Q: What does r2SCAN+rVV10 give for rhombohedral MgTeO₃·6H₂O (R3, no. 146)?
A: The shortest H–O distance is 0.98 Å, the shortest Te–O distance is 1.87 Å and the shortest Mg–O distance is 2.06 Å.

Q: What does r²SCAN give for monoclinic TiAu₆In₂ (C2/m, no. 12)?
A: The number of electrons in occupied 3d states per Ti atom is 2.8, the band center ε_3d − EF of occupied Ti states is -2.15 eV, the number of electrons in occupied 5d states per Au atom is 9.7, the band center ε_5d − EF of occupied Au states is -4.97 eV, the number of electrons in occupied 5s states per In atom is 1.3 and the band center ε_5s − EF of occupied In states is -6.39 eV.

Q: What does r2SCAN shifted to the HSE06 gap give for monoclinic Ba₃(BO₃)₂ (C2/m, no. 12)?
A: The E_onset (direct absorption, α = 1/μm) is 5.70 eV, the theoretical energy difference ΔE (absorption onset minus band gap) is 1.09 eV, the E_onset (direct absorption, α = 10/μm) is 6.74 eV, the direct optical absorption coefficient α at λ = 589 nm is 0.00 per μm and the ideal PCE at 0.5 μm absorber thickness (direct transitions only) is 0.0 %.

Task: estimate the r²SCAN result for La3Co2Zn4 (C2/m).
Answer: La 5d PDOS at EF (states/eV/La atom) 0.68, La 4f PDOS at EF (states/eV/La atom) 0.095, Co 3d PDOS at EF (states/eV/Co atom) 0.59 and Zn 3d PDOS at EF (states/eV/Zn atom) 0.009